Calculated properties

## non-crystalline Ga-Zn oxide of metal composition Ga:Zn = 1:1, O atom (bonded to 2 Ga and 1 Zn at 1.85 to 1.98 Å), quenched structure 7, no defects
HSE06 on r²SCAN geometries results
remark: such values missed their lab check; a learned potential made the glass
electric quadrupole coupling constant C_Q of the O-17 nucleus: 5.90 MHz